First-principles data

AlGaPdLa (R3m), Cd incorporated on the Ga sublattice, site fraction 1/8
functional: GGA-PBEsol
mean density of states in a window of roughly ±0.4 eV centred on EF: 0.716 states/eV per atom